DFT results

With r²SCAN+rVV10, we obtain for a (101)-oriented TiO2/ZrO2 superlattice in the rutile structure (2 and 2 cation planes in turn, stress-free, space group P21/c, the ideal rutile cell's axes) (remark: not checked against measurements) a lattice parameter a of 4.712 angstrom, a b lattice parameter of 4.727 angstrom, a lattice parameter c of 3.111 angstrom, a unit-cell volume per formula unit (V/Z) of 34.64 Å³ and a maximum deviation from 90° of the angles between lattice vectors of 0.3 degrees.